* Mn2SeSO8 (No. 38), -1% (001) biaxial strain: r²SCAN longest distance from Se to its first shell of neighbours 1.672 Å, strain normal to the (001) plane 0.929 %
* ZrSe3 (No. 11), ε_[100] = -0.75%, uniaxial: r2SCAN+D3(BJ) longest distance from Se to its first shell of neighbours 2.868 Å, mean transverse strain 0.096 %
* Pb4S3Se (No. 65): GGA-PBE longest distance from Se to its first shell of neighbours 3.070 Å
* CdMnSe2 (No. 12), -0.5% (010) biaxial strain: GGA-PBEsol longest distance from Se to its first shell of neighbours 2.824 Å, strain normal to the (010) plane 0.575 %
* BaAg2TiSe4 (I222), +1% biaxial strain in the (001) plane: GGA-PBEsol longest distance from Se to its first shell of neighbours 2.537 Å, strain normal to the (001) plane -0.950 %
* orthorhombic CuSe2, +0.8% (001) biaxial strain: GGA-PBEsol longest distance from Se to its first shell of neighbours 2.545 Å, strain normal to the (001) plane -0.910 %
* Cd4SSe2Te (No. 25), ε_[010] = -1%, uniaxial: GGA-PBEsol longest distance from Se to its first shell of neighbours 2.644 Å, mean transverse strain 0.360 %
* Mg2CdZnSe4 (No. 6), ε_[100] = +2%, uniaxial: GGA-PBE longest distance from Se to its first shell of neighbours 2.702 Å, mean transverse strain -0.566 %
* Sb2Se3 (Pnma): PBE+D3(BJ) longest distance from Se to its first shell of neighbours 2.790 Å
* Ge2SSe3 (No. 5), +2.4% (001) biaxial strain: r²SCAN longest distance from Se to its first shell of neighbours 2.379 Å, strain normal to the (001) plane -2.288 %
* CdZn3Se3Te (No. 25): GGA-PBE longest distance from Se to its first shell of neighbours 2.673 Å
* Sn2Sb2Se5 (Cm), +1.6% biaxial strain in the (001) plane: GGA-PBEsol longest distance from Se to its first shell of neighbours 3.178 Å, strain normal to the (001) plane -0.973 %
* HfPtSe4 (No. 12), +1.2% (100) biaxial strain: PBE+D3(BJ) longest distance from Se to its first shell of neighbours 2.678 Å, strain normal to the (100) plane -1.197 %
* CuGaSeTe (No. 24): DFT-LDA longest distance from Se to its first shell of neighbours 2.449 Å
* ferroselite (FeSe2), +1% (010) biaxial strain: GGA-PBE longest distance from Se to its first shell of neighbours 2.615 Å, strain normal to the (010) plane -0.290 %
* Na2Ge2Se5 (No. 63), ε_[010] = -0.8%, uniaxial: GGA-PBEsol longest distance from Se to its first shell of neighbours 2.396 Å, mean transverse strain 0.245 %
* In4S5Se (No. 5), +0.8% (010) biaxial strain: GGA-PBE longest distance from Se to its first shell of neighbours 2.790 Å, strain normal to the (010) plane -0.805 %
* VPt2Se4Te2 (No. 12), ε_[010] = +0.8%, uniaxial: PBE+D3(BJ) longest distance from Se to its first shell of neighbours 2.574 Å, mean transverse strain -0.307 %
* GeSbSe (No. 52), -1.5% (001) biaxial strain: PBE+D3(BJ) longest distance from Se to its first shell of neighbours 2.401 Å, strain normal to the (001) plane 1.874 %
* Tl3AsSe2S (No. 8), at 8 GPa: GGA-PBEsol longest distance from Se to its first shell of neighbours 2.403 Å, change in volume -16.60 %
* Pb2SiSe4 (P21/c), +1% uniaxial strain along [001]: r²SCAN longest distance from Se to its first shell of neighbours 2.290 Å, mean transverse strain -0.370 %
* W4S3Se2Te3 (No. 6), +3% (001) biaxial strain: r2SCAN+rVV10 longest distance from Se to its first shell of neighbours 2.571 Å, strain normal to the (001) plane -2.857 %
* ZnCdSeTe (No. 25): GGA-PBEsol longest distance from Se to its first shell of neighbours 2.638 Å
* PbSe (No. 63): rev-vdW-DF2 longest distance from Se to its first shell of neighbours 3.096 Å